Computed values

crystal, space group, case, theory, remark, result
zinc-blende GaAs, F-43m, "Sc migration by the vacancy mechanism, path: the lowest for long-range travel, on Ga's site, paired with a vacancy of Ga, charge -3", DFT (r2SCAN), a rival form or path lies close; this method missed its lab check, migration barrier at a hydrostatic volume change of -1.5% 2.029 eV; migration barrier at a hydrostatic volume change of +1.5% 2.035 eV; migration barrier at -2% biaxial strain in the (001) plane in the most favourable orientation 1.906 eV; migration barrier at +2% biaxial strain in the (001) plane in the most favourable orientation 1.929 eV; migration barrier at -1% strain under uniaxial stress along [110] in the most favourable orientation 1.980 eV; migration barrier at +1% strain under uniaxial stress along [110] in the most favourable orientation 2.006 eV
3C-carborundum, "F-43m, cubic", "vacancy-mediated Al diffusion on the Si sublattice, path: the lowest for long-range travel, charge -1", DFT (r2SCAN), a change of spin could lower the barrier; the pair may not be bound; not checked against measurements, migration barrier at a hydrostatic volume change of -1.5% 4.813 eV; migration barrier at a hydrostatic volume change of +1.5% 4.334 eV; migration barrier at -2% biaxial strain in the (001) plane in the most favourable orientation 4.568 eV; migration barrier at +2% biaxial strain in the (001) plane in the most favourable orientation 3.881 eV; migration barrier at -1% strain under uniaxial stress along [110] in the most favourable orientation 4.626 eV; migration barrier at +1% strain under uniaxial stress along [110] in the most favourable orientation 4.484 eV
theta-aluminum(III) oxide, "C2/m, monoclinic", "interstitial Fe diffusion, path: the lowest for long-range travel along one line, charge +3", DFT (r2SCAN), a rival form or path lies close; the supercell may bias an open shell's anisotropy; not checked against measurements, migration barrier at a hydrostatic volume change of -1.5% 0.618 eV; migration barrier at a hydrostatic volume change of +1.5% 0.663 eV; migration barrier at +2% biaxial strain in the (001) plane 0.613 eV; migration barrier at -1% strain under uniaxial stress along [100] 0.647 eV; migration barrier at +1% strain under uniaxial stress along [100] 0.641 eV
fluorite calcium difluoride, -, "interstitial Ag diffusion, path: the lowest for long-range travel, charge 0", DFT (r2SCAN), the supercell may bias an open shell's anisotropy; not checked against measurements, migration barrier at a hydrostatic volume change of -1.5% 0.958 eV; migration barrier at a hydrostatic volume change of +1.5% 0.960 eV; migration barrier at -2% biaxial strain in the (001) plane in the most favourable orientation 0.907 eV; migration barrier at -1% strain under uniaxial stress along [110] in the most favourable orientation 0.921 eV; migration barrier at +1% strain under uniaxial stress along [110] in the most favourable orientation 0.921 eV
wurtzite zinc monoxide, -, "interstitial Au diffusion, path: the lowest for long-range travel, charge +1", DFT (r2SCAN), a rival form or path lies close; not checked against measurements, migration barrier at a hydrostatic volume change of -1.5% 1.035 eV; migration barrier at a hydrostatic volume change of +1.5% 1.040 eV; migration barrier at -2% biaxial strain in the (001) plane 1.150 eV; migration barrier at -1% strain under uniaxial stress along [100] in the most favourable orientation 1.061 eV; migration barrier at +1% strain under uniaxial stress along [100] in the most favourable orientation 1.024 eV